Calculated properties

Formula & Case & Functional & Result \\
\hline
Al0.67Sc0.33N (wurtzite), Ca content 8.33% and Hf content 8.33% of cation sites & σ = 0, single SQS configuration, Al24Sc16Hf4Ca4N48 & r²SCAN+rVV10 & volume per cation 24.64 Å3; c/a axial ratio 1.465; u_avg (wurtzite internal parameter) 0.4095 \\
wurtzite ZnO & Cu substitutional on Zn complexed with a Si substitutional on Zn, charge +1, atom: Si with 4 O at 1.63 to 1.67 Å, part of the defect & r2SCAN & ground-state q_Bader(Si) 3.19 e \\